Computed values

* α-cristobalite SiO2(101) surface with 4.9 single silanol groups per nm², surface O atom (bonded to Si, and to Al of the adsorbate; 0.3 Å below the adsorbate-free surface's top heavy atom) beside the adsorbed product of the step O-AlMe(OiPr)* + H → O-Al(OiPr)(CH2)* + H2 (earlier: AlMe2(OiPr) monomer binds at O-H and loses Me as CH4), coverage 0.61 per nm²: r2SCAN ΔSCF on r2SCAN+rVV10 geometries (remark: its lab check passed, but had no case like this; the product may have lower forms) O 1s XPS binding energy referred to the vacuum level of the surface before adsorption and calibrated to a single measured peak 536.78 eV, binding energy offset of the oxygen 1s photoemission peak from the substrate's own peak -1.19 eV, initial-state part of BE(O 1s) − BE(substrate O 1s) -1.10 eV, core-hole screening contribution to the O 1s BE shift relative to the substrate signal -0.09 eV